Simulation summary

MgNi2Ga (P6_3/mmc, hexagonal) by r²SCAN => phonon-limited in-plane resistivity ρ_ab at 300 K 9.265 micro-ohm cm, c-axis ρ_e-ph at 300 K 16.81 micro-ohm cm, electron-phonon coupling strength λ 0.324, mean free path l_e of conduction electrons at 300 K 9.450 nm